Simulation summary

With hybrid DFT (HSE06), we obtain for LiTcN2 [P6_3/mmc, hexagonal] a calculated least direct gap of 2.64 eV.